Calculated properties

Task: estimate the DFT (PBEsol) result for a two-dimensional structure of NiOCl (in the unit cell of CrOCl) (remark: doubtful).
Answer: largest on-site spin moment 0.219 μ_B

Q: What does PBE+U give for Sr2FeSbO6 (space group C2/m)?
A: The largest on-site spin moment is 4.290 μ_B.

Task: estimate the PBE+U result for CsRb2FeO3 (space group C2/m).
Answer: largest on-site spin moment 4.130 μ_B

Q: What does DFT-LDA give for Mn2ZrTiO6 (space group R3)?
A: The largest on-site spin moment is 4.361 μ_B.